Computed values

Calculations on a Ru atom occupying a Co lattice site in La6IrCo [No. 148] (1-in-4 replacement) with DFT (PBEsol) yield an average DOS within approximately ±0.4 eV of the Fermi level of 1.114 states/eV per atom.
With r2SCAN meta-GGA, we obtain for the (001) facet of CsF2 [No. 139] (d_slab = 7.1 Å) a mean nearest-neighbor separation of 2.289 angstrom, a height difference between the highest and lowest nuclei in the film of 5.852 angstrom and a shortest interatomic distance d_min of 1.980 angstrom.